(110)-oriented NbPt2 surface in I4/mmm, 7.2 Å film by HSE06 -> work function 4.81 eV
MgCd3Zn2Se6 in P3m1, neutral missing Se atom (VSe) (site 3 of 6), 48-atom cell, from the pure elements by optPBE-vdW (remark: doubtful: it includes the strain energy of another functional's geometry) -> formation energy 2.09 eV
(110)-oriented CaV3O8 surface in C2/m, 9.3 Å film by PBEsol -> ionization energy 5.02 eV
(101)-oriented MnAu4Ag surface in P4/mmm, 12.5 Å film by r²SCAN (remark: not the ground state; doubtful) -> spin polarisation near the Fermi level -9.00 %
(100)-oriented IrSn4 surface in P4/nbm, 9.5 Å film by LDA -> work function 4.49 eV
PbGe2Br6 in C2/m, nanosheet, 2 layers by HISS -> electron affinity 4.03 eV
Cs2MgBrCl3 in Immm by HSE06 -> bulk modulus 17 GPa
Y3AlO in R-3m, substitutional Sn impurity at the Al site (SnAl), 1 in 7 by r²SCAN -> substitution energy -0.52 eV
Nb2Ir2In in P4/mbm by r2SCAN+D3(BJ)+SOC (remark: doubtful: it includes the strain energy of another functional's geometry) -> formation energy -0.47 eV per atom
MgSc3Au2 in Pmc2_1, neutral missing Au atom (VAu) (next to 4 Mg and 5 Sc), 24-atom cell, from the pure elements by r²SCAN -> formation energy 2.65 eV
FeAg3C6N6 in P-31m, substitutional P impurity at the C site (PC), 1 in 12 by r²SCAN -> density of states within about 0.4 eV of the Fermi level 0.138 states/eV per atom, spin polarisation near the Fermi level -35.14 %, net spin moment of the cell 1 μB, largest spin moment on one atom 0.886 μB
Mo3S2Se3Te in Cm, nanosheet, 2 layers by r2SCAN+D3(BJ) -> hole mass (harmonic mean over directions) 1.773 m_e
SrLaPt2P2 in P6_3/mmc, neutral missing La atom (VLa), 36-atom cell, from the pure elements by MS0 (remark: doubtful: it includes the strain energy of another functional's geometry) -> formation energy 5.54 eV
Sr3Pt7Zn2 in C2/m, neutral Pt-on-Zn antisite defect (PtZn), 48-atom cell by PBEsol -> density of states within about 0.4 eV of the Fermi level 0.500 states/eV per atom
(100)-oriented ZrSi2-type HfGe2 surface, 5.7 Å film by PBEsol -> density of states within about 0.2 eV of the Fermi level 0.781 states/eV per atom
ScBiTe3 in R3m by r2SCAN+D3(BJ) -> electron effective mass 1.16 electron masses